| Crystal | Symmetry | Method | Calculated smallest direct gap [eV] |
|---|---|---|---|
| Mg1 S3 Te1 Zn3 | Pmn2$_{1}$ | HSE | 3.157 |